DFT results

C5H4N2O4Zn in P21/c was studied in r2SCAN+rVV10, where its mean electron effective mass equals 15.00 electron masses.
Within r2SCAN, TaMo$_{3}$BeB$_{3}$ (tantalum molybdenum beryllium boride) in Amm2 is found to have an electrons per atom (filled shells, Ta 5d) of 3.9, a band centre from the Fermi level (filled shells, Ta 5d) of -3.78 eV, an electrons per atom (filled shells, Mo 4d) of 5.1, a band centre from the Fermi level (filled shells, Mo 4d) of -3.34 eV, an electrons per atom (filled shells, B 2p) of 2.5 and a band centre from the Fermi level (filled shells, B 2p) of -4.82 eV.
Within r2SCAN, FrReF$_{8}$ (francium rhenium fluoride) in P4/nmm is found to have a formation energy of -2.47 eV per atom.
Within r2SCAN, Zr$_{5}$Au$_{3}$B (zirconium gold boride) in P6$_{3}$/mcm is found to have a mean Bader basin volume (Zr) of 14.6 Å³, a mean Bader basin volume (Au) of 27.3 Å³ and a mean Bader basin volume (B) of 14.9 Å³.
Within r2SCAN, SrPd4Ga2Al in R-3m is found to have a quadrupole coupling size (Ga) of 24.9 MHz, a highest NQR line (Ga) of 12.5 MHz, a field gradient Vzz (Al) of -0.32 ×10²¹ V/m², a field gradient's asymmetry (Al) of 0.00, a quadrupole coupling size (Al) of 1.13 MHz and a highest NQR line (Al) of 0.339 MHz.
Zr4PdZn3 in P4/mmm was studied in r2SCAN, where its electrons per atom (filled shells, Zr 4d) equals 3.4, its band centre from the Fermi level (filled shells, Zr 4d) equals -1.96 eV, its electrons per atom (filled shells, Pd 4d) equals 9.2, its band centre from the Fermi level (filled shells, Pd 4d) equals -3.86 eV, its electrons per atom (filled shells, Zn 3d) equals 9.9 and its band centre from the Fermi level (filled shells, Zn 3d) equals -7.41 eV.
Within r2SCAN, BaRh$_{2}$Ge$_{2}$ (barium rhodium germanide) in Fddd is found to have a nearest neighbours (Rh–Ge) of 2.42 Å and a nearest neighbours (Ba–Ge) of 3.45 Å.
the Y-Pd-Ag compound Y$_{2}$Pd$_{2}$Ag$_{3}$ in C2/m was studied in r2SCAN, where its field gradient Vzz (Y) equals 3.95 ×10²¹ V/m², its field gradient's asymmetry (Y) equals 0.28, its field gradient Vzz (Pd) equals 12.7 ×10²¹ V/m², its field gradient's asymmetry (Pd) equals 0.77, its quadrupole coupling size (Pd) equals 203 MHz and its highest NQR line (Pd) equals 55.6 MHz.
Within r2SCAN, Na$_{3}$InCr$_{2}$S$_{6}$ (sodium indium chromium sulfide) in C2/m is found to have a hole mass (at 8° from [101]) of 1.2 m_e, a hole mass (along b) of 1.3 m_e and a hole mass (at 3° from [10−1]) of 2.7 m_e.
Within r2SCAN, NaTl4Np3O12 in Im-3m is found to have a nearest neighbours (Np–O) of 1.87 Å, a nearest neighbours (Na–O) of 2.45 Å and a nearest neighbours (Tl–O) of 3.05 Å.
Within r2SCAN, the Sc-Rh-Sn compound Sc$_{5}$Rh$_{4}$Sn in P4/mmm is found to have a bulk modulus of 121 GPa.
Within r2SCAN+rVV10, SrAuScTe$_{3}$ (strontium gold scandium telluride) in P2$_{1}$/m is found to have a quadrupole coupling size (Sc) of 5.61 MHz and a highest NQR line (Sc) of 1.13 MHz.